Co3Mo2Si Laves phase (fixed Mn2Co3Si cell) was studied in r2SCAN (remark: doubtful: two programs disagree under PBEsol), where its density of electronic states g(E) within roughly 0.4 eV on either side of the Fermi level equals 1.179 states/eV per atom.
hexagonal Cu15Pt (P-6m2) was studied in HSE12s, where its density of electronic states g(E) within roughly 0.4 eV on either side of the Fermi level equals 0.250 states/eV per atom.
Within HSE06, orthorhombic CuAl3W10Ti2 (Fmm2) ((001) in-plane biaxial strain of +1.5%) is found to have a density of electronic states g(E) within roughly 0.4 eV on either side of the Fermi level of 0.581 states/eV per atom, an E_strain of 10.56 meV/atom and a mean biaxial stress (tension positive) of 7.219 GPa.
monoclinic CoFeB2 (P2_1/m) (P21/m atomic arrangement with 60% mixed pairs) was studied in HSE06, where its density of electronic states g(E) within roughly 0.4 eV on either side of the Fermi level equals 0.186 states/eV per atom, its spin polarization near the Fermi level equals -4.79 % and its maximum atom-resolved spin moment equals 2.145 Bohr magnetons.